First-principles data

Cu3Au-type VIr3, Ti replacing vanadium, substituted fraction x = 1/8; rev-vdW-DF2; N(E) within ~0.4 eV of E_F: 0.632 states/eV per atom
MgZn3Se3Te [P3m1]; DFT (r2SCAN); conduction-band effective mass: 0.15 m₀